Calculated properties

Q: What does a collision-limit estimate on ωB97M-V//PBE0-D3(BJ) give for the gas-phase reaction [MoF5]2 → 2 MoF5 (remark: not checked against measurements; a ground state's spin is unsure)?
A: The upper-bound log10 k(p→∞) at 200 °C, with k in s⁻¹ is 7.0, the upper-bound log10 k(p→∞) at 300 °C, with k in s⁻¹ is 9.3 and the upper-bound log10 k(p→∞) at 400 °C, with k in s⁻¹ is 10.8.

Task: estimate the r2SCAN on r2SCAN+rVV10 geometries result for a free-standing (01-11) film of 6 cation layers cut from hexagonal (P-3m1) La2O3 (indexed on a 3.9 × 3.9 × 6.1 Å cell, in-plane lattice relaxed, with areas as cut, bare) (remark: not checked against measurements).
Answer: surface energy (mean of both faces) 0.74 J/m², energy relative to the bulk hexagonal (P-3m1) phase 209.6 meV per cation and absolute electrostatic potential energy difference between the vacuum regions on either side of the slab 0.00 eV

Task: estimate the r2SCAN result for monoclinic (P21/c) HfO2 with Se on 6.25% of the anion sites (stress-free, Hf32O60Se4 cell) (remark: not checked against measurements).
Answer: ΔE vs. Pca2_1 -70.2 meV per formula unit

Q: What does DLPNO-CCSD(T)/CBS//B3LYP-D4 plus ωB97M-V/SMD solvation give for the aqueous cleavage of the Si-Si bond of SiH3-SiH3 (a cluster model of silicon) by HF2⁻ (3 further explicit waters, etchant at 1 mol/L, an alternative to the lowest path found, associative path) (remark: this method missed its lab check)?
A: The maximum Gibbs energy rise from the reactants or any minimum to a later transition state at 25 °C is 111.8 kJ mol⁻¹.

Task: estimate the PBE0-D3(BJ)//ωB97X-D3(BJ) result for electron-impact cracking of GaOBr gas to GaO⁺ + Br + 2e⁻ (remark: not checked against measurements).
Answer: thermochemical threshold at 0 K 12.90 eV

Task: estimate the PBEsol result for the 16-formula-unit anatase TiO2 supercell with 1 Ce substituted for Ti (stress-free, space group C2, the ideal anatase cell's axes a ≤ b) (remark: not checked against measurements).
Answer: lattice constant a 3.798 angstrom, cell parameter along the b axis 3.798 angstrom, lattice constant c 9.727 angstrom, volume per f.u. 35.07 Å³ and maximum deviation of the cell angles from 90° 0.1 deg

Task: estimate the r2SCAN+rVV10//rev-vdW-DF2 result for the dissociation step O2(a) → 2 O(a) over Ru(0001) with a Cp ligand density of 1.9 nm⁻² (1.59 nm² cell) (remark: the same calculation in rev-vdW-DF2 missed its lab check on clean surfaces' barriers; any barrier to entering the layer is left out; the saddle is mainly another motion than the bond's breaking).
Answer: TS energy vs. gas-phase reactant -2.16 eV

Q: What does ωB97M-V//r2SCAN+rVV10 give for pinacolborane adsorbed on a-Si3N4 slab terminated by NH2 (4.3 nm⁻²) and NH (4.3 nm⁻²) (1.16 nm² cell) (remark: not checked against measurements; one patch of a glass that a learned potential made; the slab has a lower form)?
A: The energy of molecular adsorption, with negative values meaning bound is -0.99 eV.